Within HISS, nitrogen substituting for oxygen near the interface of amorphous Al₂O₃ on amorphous InGaZnO₄ (0.4 Å into the amorphous Al2O3 from interface 2, at a site bonded to 2 Al + 2 In, Fermi level at the VBM of amorphous InGaZnO4, against N2 molecules and O2 molecules) (remark: one site in one model; includes a wider rearrangement of the stack; an unsure charge correction; not checked against measurements) is found to have a formation energy (charge +5) of -6.35 eV and a formation energy (charge +4) of -4.79 eV.